- Sc4CP2 in Pbam, (010) surface, 10.3 Å film: DFT (PBEsol) mean density of states in a window of roughly ±0.2 eV centred on E_F 0.879 states/eV per atom
- Cd4MnS4Se in I-4, tetragonal: DFT (PBEsol) compression modulus 60 GPa